Within HSE06 with independent particles, CuGaGeSiAs4 (space group I-4) (wavelength: 193) is found to have an α at 193 nm based on the HSE06 electronic structure of 171.90 per μm and an ε∞ (HSE06-IPA) of 11.83. Within HSE06, on the structure from r2SCAN+rVV10, of the electrons alone, at long wavelengths, RuI2 (space group P-3m1) is found to have a Δn (HSE06) of 0.628 and a refractive index n (HSE06) of 2.696. Mg2MnTi3O8 (space group R3m) (double counting: following, bands: pbesol, kelvin: 600) was studied in PBEsol+DMFT at 600 K (remark: with mostly assumed scattering), where its DMFT power factor in the paramagnetic state at 600 K equals 8.1 μW/(cm K²) and its paramagnetic-state electron thermal conductivity at 600 K from dynamical mean-field theory equals 3.1 W/(m K). Ta2V4O9 (space group P-3c1) was studied in HSE06, on the structure from r2SCAN+U, where its electronic contribution to the dielectric constant equals 6.72. MgCo2O4 (space group P2/m) was studied in r2SCAN, where its calculated density equals 5.29 g/cm^3, its decomposition energy ΔEd (compound minus competing phases) equals 90 meV atom⁻¹ and its energy of cohesion equals 4.97 eV per atom. Within r2SCAN+rVV10, AgBS2 (space group R3c) is found to have a calculated density of 4.17 g/cm^3, a decomposition energy ΔEd (compound minus competing phases) of 14 meV atom⁻¹ and an energy of cohesion of 4.25 eV per atom. Within r2SCAN, the (321) facet of Ba4ZnGa12Sn4P6 (space group I-43m) (remark: may be polar) is found to have a specific surface energy of 0.76 J/m2. TaVO4 (space group I41/a) was studied in r2SCAN+U, where its formation energy from the elements equals -2.95 eV per atom. Within HSE06, ZnBe2Te3 (space group P63mc) is found to have a HSE06 minimum same-k energy spacing from the lowest conduction band to the next near the conduction band minimum (up to 5 eV) of 0.00 eV. Within HSE06, CsInBi2Sb2 (space group Pnma) is found to have a calculated minimum direct energy gap of 0.45 eV. Within r2SCAN+rVV10, BaAgBiSe3 (space group P2_1/m) is found to have a volume per atom of 28.6 Å³ per atom. Within r2SCAN, Sc3Al4Se (space group P4/mmm) is found to have a calculated density of 3.46 g/cm^3, a decomposition energy ΔEd (compound minus competing phases) of 83 meV atom⁻¹, an energy of cohesion of 4.40 eV per atom and a D(EF) of 0.39 per eV per atom. Within r2SCAN, Ta2P (space group P63/mmc) is found to have a calculated density of 12.97 g/cm^3, an energy of cohesion of 6.89 eV per atom and a D(EF) of 0.801 per eV per atom. La3AlTiS7 (space group P6_3) was studied in r2SCAN, where its bulk modulus B0 equals 59 GPa. Sb2TeO8 (space group P2_1/c) (temperature: 300) was studied in HSE06, where its component of the lattice thermal conductivity tensor along c at 300 K (DFT-HSE06, BTE) equals 24.19 W/(m K). Within r2SCAN, Ca4GaSn3 (space group Pmm2) is found to have a calculated density of 4.14 g/cm^3, a decomposition energy ΔEd (compound minus competing phases) of 7 meV atom⁻¹, an energy of cohesion of 3.34 eV per atom and a D(EF) of 0.24 per eV per atom.